purple plague (AuAl2) (Fm-3m, no. 225)
functional: CHGNet 0.3.0 (machine-learned potential)
isotropic aggregate VP: 3.864 km s⁻¹
S-wave velocity of the polycrystalline material: 0.801 km s⁻¹
Debye temperature ΘD from the average sound velocity: 103.0 K
lab value: Debye temperature 297 K (CaF2 type, calorimetric, from 1.4-4.2 K heat capacity, low-temperature calorimetry)